Within the Bethe-Salpeter equation (on r2SCAN's bands), K11In(PO4)4 (P1) is found to have a BSE-calculated electron–hole binding energy of the lowest-lying spin-singlet exciton of 1.292 eV, a ΔEST of 1627.1 meV, a lowest bright exciton oscillator strength for optimally polarised light of 3.6 per nm³, a total oscillator strength of the first bright excitonic transition of 1.20 per nm³, a splitting between the lowest singlet and the first non-dark singlet of 0.000 meV and a splitting between the lowest singlet and the lowest bright exciton of 0.000 meV.
Ba2Sr2P2O (I4/mmm) was studied in DD-r2SCANH with spin-orbit coupling, where its computed band gap equals 1.5 eV.
Cu2SiTe3 (Pnnm) was studied in HSE, where its average volume per atom equals 28 Å³ per atom.
BiIn₇Sb₂Te₆ (P1, No. 1) was studied in HSE, where its net magnetic moment μ equals 0.0 μB per atom.
The (1 1 4) surface of NdAg₂Ge₂ (neodymium silver germanide) (I4/mmm, No. 139) was studied in r²SCAN, where its surface formation energy equals 1.1 J/m2.
Within HSE, Ga₃Al₅O₁₂ (gallium aluminum oxide) (Cm, No. 8) is found to have a computed band gap of 5.4 eV.
Cu₂MnSnO₄ (copper manganese tin oxide) (P2/m, No. 10) was studied in r2SCAN+U, where its shear modulus G equals 42 GPa and its Young's modulus equals 114 GPa.
Within r2SCAN+U, MgNiO₂ (magnesium nickel oxide) (P4/mmm, No. 123) is found to have an E_f of -2.2 eV/atom.
When GaP (F-43m) is measured, the electronic permittivity is 9.08. 3C-GaP (wavelength: 689) was studied in HSE06 with independent particles, where its linear absorption coefficient at a wavelength of 689 nm from HSE06 hybrid-functional bands equals 0 per μm and its HSE06 high-frequency dielectric constant in the independent-particle approximation equals 8.24.
Within TASK, MgIn2SiP4 (I-42m) is found to have a computed band gap of 2.6 eV.
YIn₁₁N₁₂ (yttrium indium nitride) (Pmc2₁, No. 26) was studied in r2SCAN+rVV10, where its E_f equals -0.3 eV/atom.
Measurements on LiInS2 (Pna21) find a band gap of 3.56 eV (298 K). Within HSE, chalcopyrite LiInS₂ (I-42d, No. 122) is found to have a computed band gap of 3.3 eV.
InO(NO₃) (P-1, No. 2) (carriers: electrons) was studied in HSE, where its min[E_CB2(k) − E_CB1(k)] for k near the CBM (HSE06) equals 1.39 eV, its minimum vertical separation between the two lowest conduction bands near the CBM (HSE06, up to 5 eV) equals 1.39 eV and its limited density-of-states mass md for electrons with the HSE06 hybrid functional equals 0.65 m_0.
YZr₂N₃ (yttrium zirconium nitride) (P-3m1, No. 164) was studied in r²SCAN, where its E_f equals -1.9 eV/atom.
Experiment gives Ga0.5In0.5P (alloy, F-43m) a band gap of 1.9 eV (298 K, direct, disordered, lattice-matched to GaAs, spectroscopic ellipsometry). CuAu-type InGaP₂ was studied in r2SCAN+rVV10, where its computed smallest direct gap equals 1.39 eV.
Bi₂Te (bismuth telluride) (P-3m1, No. 164) was studied in r²SCAN, where its shear modulus G equals 10 GPa and its Young's modulus equals 28 GPa.
Within DFT-LDA, MgPdF₆ (magnesium palladium fluoride) (Pn-3, No. 201) is found to have an incompressibility of 52 GPa.
Within r²SCAN, the (221) surface of L12 ScGa3 (Pm-3m) is found to have a surface formation energy of 1.0 J/m2.
Within DD-r2SCANH with spin-orbit coupling, BiMgAlS₄ (bismuth magnesium aluminum sulfide) (P4/nnc, No. 126) is found to have a DD-r2SCANH minimum direct gap minus fundamental gap of 0.14 eV.
Cs₂NaP₃O₉ (R3, No. 146) was studied in r²SCAN, where its electronic dielectric permittivity εel (r2SCAN meta-GGA) equals 2.31.
Within a photodiode's simulation (drift-diffusion, with HSE06's gap and AMSET on r2SCAN's bands), tetragonal YOF (P4/nmm) (remark: for evenly absorbed light, since the calculation absorbs none) is found to have a photodiode f_3dB of 2.43 GHz and a saturation photocurrent density of 1505.6 A/cm².
Experiment gives RhP2 (P21/c) a density of 6.119 g/cm³ (x-ray). Within optB86b-vdW, RhP₂ (rhodium phosphide) (Pa-3, No. 205) is found to have a ρ_calc of 5.96 g/cm^3, an energy above the convex hull of competing phases of 153 meV atom⁻¹ and a N(EF) of 0.65 per eV per atom.
Mg₂W₃O₈ (magnesium tungsten oxide) (Cm, No. 8) was studied in r²SCAN, where its κL along a at room temperature (BTE, r2SCAN) equals 7.39 W/(m K), its r2SCAN lattice thermal conductivity κL in the b direction at room temperature from the phonon Boltzmann equation equals 15.73 W/(m K), its c-axis lattice thermal conductivity at room temperature from the Boltzmann transport equation with r2SCAN equals 18.48 W/(m K), its phonon mean free path at 50% cumulative lattice thermal conductivity at room temperature (BTE, r2SCAN) equals 78.8 nm, its κL (avg., isotopically pure, 300 K, r2SCAN-BTE) equals 14.20 W/(m K) and its fractional four-phonon contribution to the inverse lifetime of heat-carrying phonons at room temperature from Boltzmann transport theory at the r2SCAN level equals 3.0 %.
Within r2SCAN+rVV10, Ba2Ge2Te5 (Pna21) is found to have an average volume per atom of 34 Å³ per atom.